When Na_Sb in stibnite (antimony sulfide) (on the 4c site with 6 S neighbours at a mean 2.84 Å) is calculated with r2SCAN+rVV10 with HSE06 band edges (remark: a charge may not be stable; a further charge may be stable), the highest stable charge is 2 e.